* TiC (100), bare, tetrakis(dimethylamido)hafnium adsorbed, 1.21 nm² of surface per supercell: r²SCAN+rVV10 shortest distance from the molecule's Hf to the surface's C 2.42 Å, shortest distance from the molecule's N to the surface's Ti 2.28 Å, elongation of the molecule's most stretched Hf-N bond on adsorption 8 %, net Bader charge of the adsorbed molecule -0.11 e